{"compound": "low-density amorphous structure of InGaZnO4 at 5.24 grams per cubic centimetre", "system": "Zn atom (neighbours O at 1.92, 2.01 and 2.10 Å; H at 1.74 Å; nearest metal Zn at 2.91 Å; 1.74 Å from the defect) at an O vacancy holding one H (charge 0; as H on metal; the missing O was bonded to 2 In and 2 Zn; nearest metals In at 1.8 Å, In at 2.2 Å, Zn at 2.3 Å, Zn at 2.5 Å and Ga at 4.0 Å)", "method": "LAK on r²SCAN geometries", "remark": "a learned potential made the glass; this form is never the stable one in HSE06", "net s spin on the atom (in its PAW sphere) [electrons]": 0.009, "net p spin on the atom (in its PAW sphere) [electrons]": 0.014, "net d spin on the atom (in its PAW sphere) [electrons]": 0.006}